First-principles data

When the etch step (*O)SiCl3 + HCl(g) → *OH + SiCl4(g) (HCl breaking the last Si-O back bond; once the site has reacted with 2 HCl) on α-cristobalite SiO2(101) with a surface chlorine density of 4.9 nm⁻² (1.63 nm² cell) is calculated with r2SCAN+rVV10, the E_HOMO (slab, before reaction, vs. vacuum) is -8.27 eV, the lowest unoccupied level of the slab relative to the vacuum level before reaction is -1.70 eV and the out-of-plane dipole change per cell at the transition state (relative to the surface before reaction, positive outwards) is -0.55 e Å.